gaseous SiCpMe, name: (cyclopentadienyl)(methyl)silicon; B2GP-PLYP-D3(BJ)//ωB97X-D3(BJ) (remark: not checked against measurements); vertical ionization energy: 7.89 eV; adiabatic ionization energy: 7.14 eV; adiabatic electron affinity (the anion is rearranged): 0.29 eV; anion vertical detachment energy (the anion is rearranged): 0.89 eV
InGaZnO4 in the amorphous state, O atom (bonded to 2 In and 1 Ga; 2.49 Å from the defect) at interstitial H (charge -1; as H on metal; nearest metals Zn at 1.7 Å, Zn at 1.7 Å, Ga at 2.2 Å, In at 2.8 Å and In at 3.0 Å); r2SCAN meta-GGA (remark: such values missed their lab check; a learned potential made the glass; usually not the lowest form at this charge); quadrupole coupling C_Q of ¹⁷O: 4.72 MHz; field-gradient asymmetry η: 0.57
α-cristobalite SiO2(101) (4.9 single silanols per nm²) with adsorbed I2, not dissociated, surface concentration 0.61E14 cm-2; ωB97M-V//r²SCAN+rVV10 (remark: the same calculation in r2SCAN+rVV10 missed its lab check); adsorption energy (negative if bound): -0.44 eV
oxygen outdiffusion at the rhodium (111) surface, 1.8 O/nm², most stable site at 2.15–4.3 Å depth → most stable site at depth ≤ 2.15 Å; BEEF-vdW + harmonic transition-state theory on rescaled rev-vdW-DF2 geometries and vibrations; log10 of the rate constant in s⁻¹ (200 °C): -4.1; log10 of the rate constant in s⁻¹ (300 °C): -1.0; log10 of the rate constant in s⁻¹ (400 °C): 1.1
Zn/Hf co-substituted wurtzite GaN with cation-site fractions of 16.7% Zn and 16.7% Hf, (0001) film, equibiaxial strain +2%, one SQS realization (Ga32Zn8Hf8N48), single polarization domain; DFT (PBEsol) (remark: not checked against measurements); elastic constant C11: 262 GPa; elastic constant C12: 111 GPa; elastic constant C13: 102 GPa; elastic constant C33: 218 GPa; elastic constant C44: 79 GPa
2,4-dimethyl-1,3-pentadiene adsorbed on hydroxylated α-Al2O3(0001), with 15.3 bridging OH per nm², not dissociated, surface concentration 0.73E14 cm-2; r²SCAN+rVV10; shortest nonbonded distance from adsorbate C to surface H: 2.37 Å
non-crystalline In–Ga–Zn oxide with [In]:[Ga]:[Zn] = 1:1:4, In atom (bonded to 6 O at 2.06 to 2.34 Å), quenched structure 4, no defects; LAK on r²SCAN geometries (remark: such values missed their lab check, which had only other elements; a learned potential made the glass); quadrupole coupling C_Q of ¹¹⁵In: -249 MHz
Sr-doped, O-deficient tetragonal HfO2 (P42/nmc) with Sr on 9.38% of cation sites and compensating vacancies on 4.69% of O sites, stress-free, Hf29Sr3O61 SQS supercell, one configuration; r²SCAN+rVV10 (remark: the tetragonal cell is distorted, and is tetragonal only on average); mean Born effective charge of Sr: 2.59 e; mean Born effective charge of Hf: 5.15 e; mean Born effective charge of O: -2.58 e